Computed values

Task: estimate the HSE06 hybrid DFT result for orthorhombic ordered In₀.₇₅Al₀.₂₅P₀.₂₅As₀.₇₅ (Pmm2) (at 2 GPa) (remark: without LO-TO splitting).
Answer: ω_max(Γ) 398 1/cm

Q: What does DFT (PBEsol) give for Ga5AlP4Bi2 (Pmm2) (remark: without LO-TO splitting)?
A: The ω_max(Γ) is 399 1/cm.

Task: estimate the HISS result for β-CoGa (remark: without LO-TO splitting).
Answer: ω_max(Γ) 250 1/cm

Task: estimate the PET-MAD-S 1.6+D3(BJ) (machine-learned potential) result for monoclinic ordered CuInS₁.₅Te₀.₅ (C2) (+2.4% shear strain between [100] and [010]) (remark: without LO-TO splitting).
Answer: ω_max(Γ) 312 1/cm

Q: What does rev-vdW-DF2 give for TaSnSe2 (P-6m2) (-1.5% uniaxial strain along [1-100]) (remark: without LO-TO splitting)?
A: The ω_max(Γ) is 277 1/cm.

Q: What does PET-MAD-S 1.6 (machine-learned potential) give for SrIrCuZn (R3m) (-1.5% uniaxial strain along [1-100]) (remark: without LO-TO splitting)?
A: The ω_max(Γ) is 249 1/cm.

Q: What does DFT (PBEsol) give for Ca3Sc2O6 (I4/mmm) (at 6 GPa) (remark: without LO-TO splitting)?
A: The ω_max(Γ) is 743 1/cm.

Q: What does DFT (PBEsol) give for trigonal O₈SnSrV₂ (P-3m1) (-1.5% biaxial strain in the (11-20) plane) (remark: without LO-TO splitting)?
A: The ω_max(Γ) is 973 1/cm.

Task: estimate the HSE06 hybrid DFT result for trigonal In₂N₆Sc₃Y (P3m1) (+3% biaxial strain in the (10-10) plane) (remark: without LO-TO splitting).
Answer: ω_max(Γ) 630 1/cm

Q: What does DFT (PBEsol) give for rhombohedral Al₂As₇Ga₂In₃ (R3m) (on the lattice of In3Ga2Al2Sb7) (remark: without LO-TO splitting)?
A: The ω_max(Γ) is 285 1/cm.

Task: estimate the DFT (PBEsol) result for HgMoN2 (P63mc) (remark: without LO-TO splitting).
Answer: ω_max(Γ) 705 1/cm

Q: What does r2SCAN+rVV10 give for Sn2Pb2S2TeSe (Pm) (+2.4% uniaxial strain along [100], other dimensions held) (remark: without LO-TO splitting)?
A: The ω_max(Γ) is 268 1/cm.